Calculated properties

## amorphous HfO2 surface at a coverage of 6.7 F atoms per nm², surface F atom (bonded to Hf, and to Al of the adsorbate; 2.2 Å below the adsorbate-free surface's top heavy atom) beside intact adsorbed AlCl3, coverage 0.84 per nm²
r2SCAN on r2SCAN+rVV10 geometries results
remark: one small patch, and a learned potential made the glass; the surface is metastable, as it has a lower form
Bader effective charge of fluorine in the ground state: -0.85 e
Bader charge on core-ionised F, counting the hole's positive charge: -0.06 e